## amorphous In41Sn40Ga19 oxide
r2SCAN+rVV10 results
remark: a learned potential made the glass
mean Born charge of Ga: 3.02 e
mean Born charge of In: 3.33 e
mean Born charge of O: -2.09 e
mean Born charge of Sn: 4.04 e

## melt-quenched amorphous hafnium aluminum oxynitride (Al/(Hf+Al) = 0.18, N/(N+O) = 0.14)
r2SCAN+rVV10 results
remark: a learned potential made the glass
mean Born charge of Al: 3.00 e
mean Born charge of Hf: 4.88 e
mean Born charge of N: -3.02 e
mean Born charge of O: -2.47 e

## amorphous Si56Al17Ge16Zr11 oxide
r2SCAN+rVV10 results
remark: a learned potential made the glass
mean Born charge of Al: 2.76 e
mean Born charge of Ge: 3.30 e
mean Born charge of O: -1.74 e
mean Born charge of Si: 3.32 e
mean Born charge of Zr: 4.44 e

## melt-quenched amorphous silicon aluminum boron strontium oxynitride (Al/(Si+Al+B+Sr) = 0.15, B/(Si+Al+B+Sr) = 0.14, Sr/(Si+Al+B+Sr) = 0.13, N/(N+O) = 0.36)
r2SCAN+rVV10 results
remark: a learned potential made the glass
mean Born charge of Al: 2.69 e
mean Born charge of B: 2.03 e
mean Born charge of N: -2.14 e
mean Born charge of O: -1.84 e
mean Born charge of Si: 3.15 e
mean Born charge of Sr: 2.48 e

## melt-quenched amorphous Se<sub>0.41</sub>As<sub>0.3</sub>Ge<sub>0.29</sub>
r2SCAN+rVV10 results
remark: a learned potential made the glass
mean Born charge of As: 0.15 e
mean Born charge of Ge: 2.04 e
mean Born charge of Se: -1.56 e

## amorphous Si75La11Ba8K6 oxide
r2SCAN+rVV10 results
remark: a learned potential made the glass
mean Born charge of Ba: 2.61 e
mean Born charge of K: 1.21 e
mean Born charge of La: 3.76 e
mean Born charge of O: -1.74 e
mean Born charge of Si: 3.20 e

## melt-quenched amorphous Ti<sub>0.73</sub>Hf<sub>0.27</sub>O<sub>x</sub>
r2SCAN+rVV10 results
remark: a learned potential made the glass
mean Born charge of Hf: 5.39 e
mean Born charge of O: -2.59 e
mean Born charge of Ti: 5.09 e

## amorphous Al64Na26Si10 oxide
r2SCAN+rVV10 results
remark: a learned potential made the glass
mean Born charge of Al: 2.57 e
mean Born charge of Na: 1.08 e
mean Born charge of O: -1.73 e
mean Born charge of Si: 3.00 e

## a-Hf-La-O (cation ratio Hf:La = 64:36)
r2SCAN+rVV10 results
remark: a learned potential made the glass
mean Born charge of Hf: 4.88 e
mean Born charge of La: 4.21 e
mean Born charge of O: -2.55 e

## melt-quenched amorphous hafnium aluminum oxynitride (Al/(Hf+Al) = 0.07, N/(N+O) = 0.31)
r2SCAN+rVV10 results
remark: a learned potential made the glass
mean Born charge of Al: 3.00 e
mean Born charge of Hf: 4.90 e
mean Born charge of N: -3.22 e
mean Born charge of O: -2.62 e

## amorphous Si94Zr6 oxynitride with 93% N
r2SCAN+rVV10 results
remark: a learned potential made the glass
mean Born charge of N: -2.51 e
mean Born charge of O: -2.14 e
mean Born charge of Si: 3.32 e
mean Born charge of Zr: 4.56 e

## melt-quenched amorphous Ta<sub>0.52</sub>Ba<sub>0.19</sub>Ti<sub>0.17</sub>W<sub>0.12</sub>O<sub>2.19</sub>
r2SCAN+rVV10 results
remark: a learned potential made the glass
mean Born charge of Ba: 2.93 e
mean Born charge of O: -2.30 e
mean Born charge of Ta: 5.84 e
mean Born charge of Ti: 4.66 e
mean Born charge of W: 5.56 e